DFT results

transition-state theory with Eckart tunneling on ωB97M-V//ωB97X-D3(BJ) predicts that the gas-phase ligand exchange Mo(CH2CHCH2)Cp(CO)2 + AlCl3 → Mo(CH2CHCH2)Cl(CO)2 + AlCpCl2 (remark: not checked against measurements; in ωB97M-V at 300 °C it's limited by the products' separation, so only an upper bound) has a high-pressure-limit log₁₀(reaction efficiency per collision) at 100 °C of -21.9, a high-pressure-limit log₁₀(reaction efficiency per collision) at 200 °C of -16.9, a high-pressure-limit log₁₀(reaction efficiency per collision) at 300 °C of -13.6 and a high-pressure-limit log₁₀(reaction efficiency per collision) at 400 °C of -11.3. transition-state theory with Eckart tunneling on ωB97M-V//ωB97X-D3(BJ) gives the gas-phase abstraction Al(CH3CH(CH3)O)(CH3)2 + CH3 → Al(CH3CH(CH3)O)(CH2)(CH3) + CH4 a high-pressure-limit log₁₀(reaction efficiency per collision) at 100 °C of -10.5, a high-pressure-limit log₁₀(reaction efficiency per collision) at 200 °C of -9.4, a high-pressure-limit log₁₀(reaction efficiency per collision) at 300 °C of -8.6 and a high-pressure-limit log₁₀(reaction efficiency per collision) at 400 °C of -8.0. transition-state theory with Eckart tunneling on ωB97M-V//ωB97X-D3(BJ) predicts that the gas-phase protolysis CoCp(CO)2 + CH3OH → Co(CH3O)(CO)2 + CpH (remark: this method missed its lab check on rates; needs a change of spin, so may be far slower) has a log10 of the per-collision reaction probability at 100 °C for the triplet pathway in the high-pressure limit of -18.9, a log10 of the per-collision reaction probability at 200 °C for the triplet pathway in the high-pressure limit of -15.7, a log10 of the per-collision reaction probability at 300 °C for the triplet pathway in the high-pressure limit of -13.7 and a log10 of the per-collision reaction probability at 400 °C for the triplet pathway in the high-pressure limit of -12.2. transition-state theory on r2SCAN+rVV10 predicts that the reaction MoCl5 → MoCl4* + Cl* at a full inhibitor layer of benzotriazole (bound by benzotriazole → C6H4N3* + ½ H2; 5.0 per nm²) on bare TiN(100) slab (lateral cell area 1.78 nm², under 10 Pa of gas) (remark: not checked against measurements; from a constrained structure, not a true saddle; with estimated vibrations) has a log10 of the reactive sticking probability at 400 °C of -31.8. transition-state theory with Eckart tunneling on ωB97M-V//ωB97X-D3(BJ) gives the gas-phase reaction MoOF4 + Si(NH2)4 → Mo(NHSi(NH2)3)(OH)F4 (second reactant: a molecular model of an amino group; surface modeled: silicon nitride) (remark: not checked against measurements; another of the model's groups binds in the highest saddle, which may lie too low; part of the path wasn't followed, so the barrier may be higher) a high-pressure-limit log₁₀(reaction efficiency per collision) at 100 °C of -19.2, a high-pressure-limit log₁₀(reaction efficiency per collision) at 200 °C of -16.6, a high-pressure-limit log₁₀(reaction efficiency per collision) at 300 °C of -14.9 and a high-pressure-limit log₁₀(reaction efficiency per collision) at 400 °C of -13.7. transition-state theory on rev-vdW-DF2//r2SCAN+rVV10 predicts that the reaction MoCl5 → MoCl4* + Cl* at a full inhibitor layer of thiophene (bound by thiophene → C4H4S*; 2.6 per nm²), less one molecule per cell, on clean Mo(110) surface (lateral cell area 1.54 nm², under 10 Pa of gas) (remark: not checked against measurements; an upper limit; with estimated vibrations) has a log10 of the reactive sticking probability at 400 °C of 0.0. transition-state theory with Eckart tunneling on ωB97M-V//ωB97X-D3(BJ) predicts that the gas-phase reaction Ru(C2H5)Cp(CO) + Si(NH2)4 → RuH(NHSi(NH2)3)(C2H5)Cp(CO) (second reactant: a molecular model of an amino group; surface modeled: silicon nitride) (remark: not checked against measurements) has a high-pressure-limit log₁₀(reaction efficiency per collision) at 100 °C of -18.3, a high-pressure-limit log₁₀(reaction efficiency per collision) at 200 °C of -15.8, a high-pressure-limit log₁₀(reaction efficiency per collision) at 300 °C of -14.1 and a high-pressure-limit log₁₀(reaction efficiency per collision) at 400 °C of -12.9. transition-state theory with Eckart tunneling on ωB97M-V//ωB97X-D3(BJ) gives the gas-phase oxidative addition NbCp(CO)3 + SiH4 → NbH(SiH3)Cp(CO)3 (remark: this method missed its lab check on rates; in ωB97M-V at 300 °C it's limited by collisions, so only an upper bound; overstated, as the saddle lies below the reactants; may be far slower at low pressure) a high-pressure-limit log₁₀(reaction efficiency per collision) at 100 °C of 0.0, a high-pressure-limit log₁₀(reaction efficiency per collision) at 200 °C of 0.0, a high-pressure-limit log₁₀(reaction efficiency per collision) at 300 °C of 0.0 and a high-pressure-limit log₁₀(reaction efficiency per collision) at 400 °C of 0.0. transition-state theory with Eckart tunneling on ωB97M-V//ωB97X-D3(BJ) predicts that the gas-phase ligand exchange Ir(acac)(CO)2 + AlCl3 → IrCl(CO)2 + Al(acac)Cl2 (acac: acetylacetonate) (remark: not checked against measurements; in ωB97M-V at 300 °C it's limited by collisions, so only an upper bound; overstated, as the saddle lies below the reactants) has a high-pressure-limit log₁₀(reaction efficiency per collision) at 100 °C of 0.0, a high-pressure-limit log₁₀(reaction efficiency per collision) at 200 °C of 0.0, a high-pressure-limit log₁₀(reaction efficiency per collision) at 300 °C of 0.0 and a high-pressure-limit log₁₀(reaction efficiency per collision) at 400 °C of -0.1. transition-state theory with Eckart tunneling on ωB97M-V//ωB97X-D3(BJ) gives the gas-phase protolysis ZrCl4 + HI → ZrCl3I + HCl (remark: this method missed its lab check on rates) a high-pressure-limit log₁₀(reaction efficiency per collision) at 100 °C of -9.2, a high-pressure-limit log₁₀(reaction efficiency per collision) at 200 °C of -8.0, a high-pressure-limit log₁₀(reaction efficiency per collision) at 300 °C of -7.1 and a high-pressure-limit log₁₀(reaction efficiency per collision) at 400 °C of -6.5. transition-state theory with Eckart tunneling on ωB97M-V//ωB97X-D3(BJ) predicts that the gas-phase protolysis MoO2Br2 + HCl → MoO2BrCl + HBr (remark: this method missed its lab check on rates) has a high-pressure-limit log₁₀(reaction efficiency per collision) at 100 °C of -12.6, a high-pressure-limit log₁₀(reaction efficiency per collision) at 200 °C of -10.8, a high-pressure-limit log₁₀(reaction efficiency per collision) at 300 °C of -9.6 and a high-pressure-limit log₁₀(reaction efficiency per collision) at 400 °C of -8.7. transition-state theory with Eckart tunneling on ωB97M-V//ωB97X-D3(BJ) gives the gas-phase reaction WF6 + Si(OCH3)(OSiH3)3 → W(OSi(OSiH3)3)F5 + CH3F (second reactant: a molecular model of a methoxy group; surface modeled: silica) (remark: not checked against measurements) a high-pressure-limit log₁₀(reaction efficiency per collision) at 100 °C of -36.7, a high-pressure-limit log₁₀(reaction efficiency per collision) at 200 °C of -30.3, a high-pressure-limit log₁₀(reaction efficiency per collision) at 300 °C of -26.1 and a high-pressure-limit log₁₀(reaction efficiency per collision) at 400 °C of -23.1. transition-state theory on rev-vdW-DF2//r2SCAN+rVV10 predicts that the reaction Mo(C6H6)2 → C12H11Mo* + H* (by C-H scission) at a full inhibitor layer of aniline (bound by aniline → C6H6N* + ½ H2; 2.0 per nm²) on clean W(110) surface (lateral cell area 1.48 nm², under 10 Pa of gas) (remark: not checked against measurements; a spectator ligand has slipped on or left its metal; a structure isn't fully relaxed; an unconfirmed saddle; other bonds change too; with estimated vibrations) has a log10 of the reactive sticking probability at 250 °C of -8.0. transition-state theory on optB88-vdW//r2SCAN+rVV10 gives the reaction Ru(PhEt)(Et-chd) → Ru(PhEt)* + Et-chd (Ru(PhEt)(Et-chd) = (1-ethyl-1,4-cyclohexadiene)(ethylbenzene)ruthenium) at a full inhibitor layer of acetic acid (bound by AcOH + OH* → C2H3O2* + H2O; 3.4 per nm²), less one molecule per cell, on amorphous SiO2 film surface with an areal OH density of 4.1/nm² (lateral cell area 1.45 nm², under 10 Pa of gas) (remark: not checked against measurements; from a constrained structure, not a true saddle; one patch of a glass that a learned potential made; the constraint may raise the top; the slab has a lower form; the true top may be higher; with estimated vibrations) a log10 of the reactive sticking probability at 250 °C of -19.5. transition-state theory with Eckart tunneling on ωB97M-V//ωB97X-D3(BJ) gives the gas-phase formation of Pt(SiH3)Cl(CO)2 and SiH3Cl from PtCl2(CO)2 and Si2H6 by silylation (remark: not checked against measurements; a far lower saddle may exist) a high-pressure-limit log₁₀(reaction efficiency per collision) at 100 °C of -20.6, a high-pressure-limit log₁₀(reaction efficiency per collision) at 200 °C of -17.4, a high-pressure-limit log₁₀(reaction efficiency per collision) at 300 °C of -15.3 and a high-pressure-limit log₁₀(reaction efficiency per collision) at 400 °C of -13.8. transition-state theory with Eckart tunneling on ωB97M-V//ωB97X-D3(BJ) gives gas-phase protolytic ligand exchange between TaCl5 and (CH3)3CNH2 forming Ta((CH3)3CNH)Cl4 and HCl (remark: this method missed its lab check on rates) a high-pressure-limit log₁₀(reaction efficiency per collision) at 100 °C of -9.9, a high-pressure-limit log₁₀(reaction efficiency per collision) at 200 °C of -9.0, a high-pressure-limit log₁₀(reaction efficiency per collision) at 300 °C of -8.4 and a high-pressure-limit log₁₀(reaction efficiency per collision) at 400 °C of -8.0. transition-state theory with Eckart tunneling on ωB97M-V//ωB97X-D3(BJ) gives the gas-phase reaction Ru(tmm)(CO)2 + Si(OH)3(Si(OH)3) → Ru(Si(OH)3)2(tmm)(CO)2 (second reactant: a molecular model of an oxygen vacancy, which is an Si-Si bond; surface modeled: silica; tmm: trimethylenemethane) (remark: not checked against measurements; overstated, as the saddle lies below the reactants) a high-pressure-limit log₁₀(reaction efficiency per collision) at 100 °C of -3.6, a high-pressure-limit log₁₀(reaction efficiency per collision) at 200 °C of -4.4, a high-pressure-limit log₁₀(reaction efficiency per collision) at 300 °C of -4.9 and a high-pressure-limit log₁₀(reaction efficiency per collision) at 400 °C of -5.3. transition-state theory on r2SCAN+rVV10 predicts that the reaction [C4H9S]* + MoCl5 → Cl* + [C4H9S]MoCl4 at a full inhibitor layer of butanethiol (bound by BuSH + OH* → C4H9S* + H2O; 3.0 per nm²) on hydroxylated monoclinic ZrO2(-111), with 4.5 bridging OH per nm² (1.33 nm² cell, gas at 10 Pa) (remark: not checked against measurements; no saddle was found; the products lie above the transition state; with estimated vibrations) has a log10 of the reactive sticking probability at 400 °C of 0.0. transition-state theory with Eckart tunneling on ωB97M-V//ωB97X-D3(BJ) gives the exchange reaction NbI5(g) + AlH(CH3)2(g) → NbHI4(g) + Al(CH3)2I(g) (remark: not checked against measurements; in ωB97M-V at 300 °C it's limited by collisions, so only an upper bound; overstated, as the saddle lies below the reactants) a high-pressure-limit log₁₀(reaction efficiency per collision) at 100 °C of 0.0, a high-pressure-limit log₁₀(reaction efficiency per collision) at 200 °C of 0.0, a high-pressure-limit log₁₀(reaction efficiency per collision) at 300 °C of 0.0 and a high-pressure-limit log₁₀(reaction efficiency per collision) at 400 °C of 0.0. transition-state theory on r2SCAN+rVV10 predicts that the reaction OH* + Hthd → thd* + H2O (Hthd = 2,2,6,6-tetramethyl-3,5-heptanedione (enol)) on amorphous HfO2 with 6.7 OH per nm² (2.39 nm² cell, gas at 10 Pa) (remark: this method missed its lab check on sticking probabilities; no saddle was found; one patch of a glass that a learned potential made; with estimated vibrations) has a log10 of the reactive sticking probability at 250 °C of 0.0. transition-state theory on rev-vdW-DF2//r2SCAN+rVV10 gives the reaction HfCl4 → HfCl3* + Cl* at a full inhibitor layer of aniline (bound by aniline + OH* → C6H6N* + H2O; 3.8 per nm²), less one molecule per cell, on OH-terminated disordered RuO2 layer on Ru(0001) at 3.8 OH/nm², modelling native ruthenium oxide (lateral cell area 1.57 nm², under 10 Pa of gas) (remark: not checked against measurements; an upper limit; its electronic state is in doubt; one patch of a glass that a learned potential made; with estimated vibrations) a log10 of the reactive sticking probability at 250 °C of 0.0. transition-state theory on ωB97M-V//r2SCAN+rVV10 gives the reaction O-H* + Ru(EtCp)2 → O-Ru(EtCp)* + EtCpH (Ru(EtCp)2 = bis(ethylcyclopentadienyl)ruthenium) at a full inhibitor layer of ethanol (bound by EtOH + OH* → C2H5O* + H2O; 5.4 per nm²), less one molecule per cell, on amorphous Al2O3 film surface with an areal OH density of 7.2/nm² (lateral cell area 1.11 nm², under 10 Pa of gas) (remark: not checked against measurements; no saddle was found; one patch of a glass that a learned potential made; the products lie above the transition state; the slab has a lower form; with estimated vibrations) a log10 of the reactive sticking probability at 250 °C of -22.8. transition-state theory with Eckart tunneling on ωB97M-V//ωB97X-D3(BJ) gives the gas-phase reaction between SiH4 and atomic H yielding SiH3 and H2 by abstraction a high-pressure-limit log₁₀(reaction efficiency per collision) at 100 °C of -3.4, a high-pressure-limit log₁₀(reaction efficiency per collision) at 200 °C of -3.0, a high-pressure-limit log₁₀(reaction efficiency per collision) at 300 °C of -2.7 and a high-pressure-limit log₁₀(reaction efficiency per collision) at 400 °C of -2.4. transition-state theory with Eckart tunneling on ωB97M-V//ωB97X-D3(BJ) predicts that the gas-phase reaction WCl5 + Si(OOH)(OSiH3)3 → W(OOSi(OSiH3)3)Cl4 + HCl (second reactant: a molecular model of a hydroperoxide; surface modeled: silica) (remark: not checked against measurements; strong spin-orbit coupling is left out) has a high-pressure-limit log₁₀(reaction efficiency per collision) at 100 °C of -7.5, a high-pressure-limit log₁₀(reaction efficiency per collision) at 200 °C of -7.4, a high-pressure-limit log₁₀(reaction efficiency per collision) at 300 °C of -7.3 and a high-pressure-limit log₁₀(reaction efficiency per collision) at 400 °C of -7.2. transition-state theory with Eckart tunneling on ωB97M-V//ωB97X-D3(BJ) gives the gas-phase formation of Zn(SiH3)(CH3) and CH4 from Zn(CH3)2 and SiH4 by silylation (remark: not checked against measurements) a high-pressure-limit log₁₀(reaction efficiency per collision) at 100 °C of -28.1, a high-pressure-limit log₁₀(reaction efficiency per collision) at 200 °C of -22.9, a high-pressure-limit log₁₀(reaction efficiency per collision) at 300 °C of -19.3 and a high-pressure-limit log₁₀(reaction efficiency per collision) at 400 °C of -16.8. transition-state theory with Eckart tunneling on ωB97M-V//ωB97X-D3(BJ) predicts that the gas-phase reaction Si(CH3)2(N(CH3)2)2 + cyclo[NHSiH2NHSiH2] → Si(CH3)2(N(CH3)2)(cyclo[NSiH2NHSiH2]) + HN(CH3)2 (second reactant: a molecular model of a silazane ring of two Si; surface modeled: silicon nitride) (remark: not checked against measurements; a structure keeps a stray imaginary mode) has a high-pressure-limit log₁₀(reaction efficiency per collision) at 100 °C of -22.7, a high-pressure-limit log₁₀(reaction efficiency per collision) at 200 °C of -19.3, a high-pressure-limit log₁₀(reaction efficiency per collision) at 300 °C of -17.1 and a high-pressure-limit log₁₀(reaction efficiency per collision) at 400 °C of -15.6. transition-state theory with Eckart tunneling on ωB97M-V//ωB97X-D3(BJ) predicts that the gas-phase oxidative addition Pt(acac)2 + H2O → PtH(acac)2(OH) (acac: acetylacetonate) (remark: this method missed its lab check on rates; may be far slower at low pressure) has a high-pressure-limit log₁₀(reaction efficiency per collision) at 100 °C of -31.6, a high-pressure-limit log₁₀(reaction efficiency per collision) at 200 °C of -25.8, a high-pressure-limit log₁₀(reaction efficiency per collision) at 300 °C of -22.0 and a high-pressure-limit log₁₀(reaction efficiency per collision) at 400 °C of -19.2. transition-state theory with Eckart tunneling on ωB97M-V//ωB97X-D3(BJ) gives the gas-phase protolysis Co(CH2CHCH2)(CO)3 + N2H4 → Co(NH2NH)(CO)3 + CH3CHCH2 (remark: this method missed its lab check on rates) a high-pressure-limit log₁₀(reaction efficiency per collision) at 100 °C of -19.1, a high-pressure-limit log₁₀(reaction efficiency per collision) at 200 °C of -16.3, a high-pressure-limit log₁₀(reaction efficiency per collision) at 300 °C of -14.3 and a high-pressure-limit log₁₀(reaction efficiency per collision) at 400 °C of -13.0. transition-state theory on ωB97M-V//r2SCAN+rVV10 predicts that the reaction [C2H5O]* + MoO2Cl2 → Cl* + [C2H5O]MoO2Cl at a full inhibitor layer of ethanol (bound by EtOH + OH* → C2H5O* + H2O; 4.1 per nm²) on amorphous TiO2 film surface with an areal OH density of 4.1/nm² (lateral cell area 1.46 nm², under 10 Pa of gas) (remark: not checked against measurements; no saddle was found; one patch of a glass that a learned potential made; the products lie above the transition state; with estimated vibrations) has a log10 of the reactive sticking probability at 400 °C of -0.1. transition-state theory with Eckart tunneling on ωB97M-V//ωB97X-D3(BJ) gives the formation of AlF2 and CH3F from AlF3 and CH3 via gas-phase abstraction a high-pressure-limit log₁₀(reaction efficiency per collision) at 100 °C of -30.0, a high-pressure-limit log₁₀(reaction efficiency per collision) at 200 °C of -24.4, a high-pressure-limit log₁₀(reaction efficiency per collision) at 300 °C of -20.7 and a high-pressure-limit log₁₀(reaction efficiency per collision) at 400 °C of -18.0. transition-state theory with Eckart tunneling on ωB97M-V//ωB97X-D3(BJ) gives the gas-phase reaction MoO2Br2 + SiF(OSiH3)3 → MoO(OSi(OSiH3)3)Br2F (second reactant: a molecular model of a fluoride; surface modeled: silica) (remark: not checked against measurements; part of the path wasn't followed, so the barrier may be higher) a high-pressure-limit log₁₀(reaction efficiency per collision) at 100 °C of -19.0, a high-pressure-limit log₁₀(reaction efficiency per collision) at 200 °C of -16.5, a high-pressure-limit log₁₀(reaction efficiency per collision) at 300 °C of -14.9 and a high-pressure-limit log₁₀(reaction efficiency per collision) at 400 °C of -13.7. transition-state theory with Eckart tunneling on ωB97M-V//ωB97X-D3(BJ) predicts that the gas-phase reaction Hf(CH3O)3Cp + SiH(NH2)3 → HfH(CH3O)2Cp + Si(NH2)3(OCH3) (second reactant: a molecular model of a hydride on nitride; surface modeled: silicon nitride) (remark: not checked against measurements; another of the model's groups binds in the highest saddle, which may lie too low; overstated, as the saddle lies below the reactants) has a high-pressure-limit log₁₀(reaction efficiency per collision) at 100 °C of -7.8, a high-pressure-limit log₁₀(reaction efficiency per collision) at 200 °C of -7.9, a high-pressure-limit log₁₀(reaction efficiency per collision) at 300 °C of -7.9 and a high-pressure-limit log₁₀(reaction efficiency per collision) at 400 °C of -7.9.